DFT results

At the HSE06 level, Rb3Cu2InF9 in C2/m shows a calculated electronic band gap of 0.00 eV.
At the r²SCAN level, NaSc4F12 in I4/mmm shows a calculated electronic band gap of 0.00 eV.